First-principles data

Task: estimate the r2SCAN result for the Y-Zn-In compound Y3Zn2In [No. 123].
Answer: field gradient Vzz (Zn) 0.44 ×10²¹ V/m² and field gradient Vzz (In) -9.36 ×10²¹ V/m²

Q: What does r2SCAN give for the Zr-Pt-Zn compound ZrPt2Zn2 [No. 139]?
A: The field gradient Vzz (Pt) is -34.0 ×10²¹ V/m² and the field gradient's asymmetry (Pt) is 0.00.

Task: estimate the r2SCAN+rVV10 result for Sr2PtBi2 [C2/m].
Answer: field gradient Vzz (Pt) 12.0 ×10²¹ V/m² and field gradient's asymmetry (Pt) 0.33

Q: What does r2SCAN give for the gold rhodium tin selenide AuRhSnSe3 [No. 63]?
A: The field gradient Vzz (Au) is -31.2 ×10²¹ V/m², the field gradient's asymmetry (Au) is 0.28, the quadrupole coupling size (Au) is 413 MHz and the highest NQR line (Au) is 209 MHz.